Within DD-PBE0 on HSE06 geometries, a mercury dopant on a magnesium site in rock-salt MgO (charge -1, spin 1/2, about Oh symmetry, nucleus: Mg with 6 O at 2.10 to 2.13 Å, 2.97 Å from the atom with the most spin, mean of 12 alike) (remark: the isotropic part lacks core polarization) is found to have a ²⁵Mg isotropic hyperfine coupling constant of -1.11 MHz and an anisotropic ²⁵Mg hyperfine coupling constant b (A∥ = a + 2b) of -0.12 MHz.